Simulation summary

Task: estimate the B3LYP result for orthorhombic CuLa$_3$O$_2$S$_3$ (space group Pnma).
Answer: E$_{form}$ -2.68 eV per atom

Task: estimate the revPBE result for ilmenite magnesium metatitanate.
Answer: optical permittivity ε$_{opt}$ 4.67

Task: estimate the SCAN result for LaAu (space group Pnma).
Answer: volume per atom 27.1 A^3/atom

Q: What does r²SCANh give for tetragonal Au$_2$Zr (space group I4/mmm)?
A: The local spin moment on Zr is 0.28 μ_B.